DFT results

Task: estimate the r2SCAN meta-GGA result for Y2Zr2O7 (yttrium zirconate) (space group C2/m, #12).
Answer: hole mass (at 11° from [10−1]) 1.6 m_e, hole mass (along b) 2.8 m_e and hole mass (at 2° from [101]) 4.9 m_e

Q: What does r2SCAN meta-GGA give for SrIr3Zn2 (space group P6/mmm)?
A: The electrons per atom (filled shells, Ir 5d) is 8.3, the band centre from the Fermi level (filled shells, Ir 5d) is -2.44 eV, the electrons per atom (filled shells, Zn 3d) is 9.9 and the band centre from the Fermi level (filled shells, Zn 3d) is -7.33 eV.

Q: What does r2SCAN meta-GGA give for Sc2AlGeC (space group P4/mmm)?
A: The volume is 16 Å³/atom.

Q: What does r2SCAN+U+rVV10 give for MnGa2Br6Cl2 (space group C2/m, #12)?
A: The energy of formation is -1.1 eV/atom.